We ran DFT (r2SCAN) on HfRuCoAl (Imm2, orthorhombic) and found that its VRH shear modulus G is 119.1 GPa, its E_VRH is 298.9 GPa, its polycrystalline Poisson's ratio ν (Hill average) is 0.255, its polycrystalline longitudinal elastic wave velocity vl is 5.835 km/s, its polycrystalline shear wave velocity is 3.347 km/s and its Debye temperature (elastic) is 456.4 K.
When CdZnS2 (110) (Pmc21, orthorhombic) (10.2 Å thick film) is calculated with N12, the ionisation energy is 5.84 eV.
When fergusonite gadolinium orthotantalate (C2/c, monoclinic) is calculated with DFT (r2SCAN), the calculated maximum gap around the Fermi energy is 4.437 eV and the calculated highest occupied to lowest unoccupied eigenvalue gap is 4.437 eV.
When a film, in (001) orientation, of YRuSn2 (≈11-Å-thick layer with the outermost Sn substituted by In, indices in the ordered crystal's lattice basis) is calculated with DFT (r2SCAN), the workfunction is 4.03 eV.